{"formula": "Co₂TiIn", "sg": "Fm-3m", "xc": "r2SCAN meta-GGA", "Bader partial charge averaged over Co sites [e]": -0.67, "Bader partial charge averaged over Ti sites [e]": 1.33, "Bader partial charge averaged over In sites [e]": 0.01}
{"formula": "NbZnAl", "sg": "Amm2", "xc": "r2SCAN meta-GGA", "ε′(633 nm)": 4.8, "imaginary relative permittivity (2nk) at 633 nm": 25}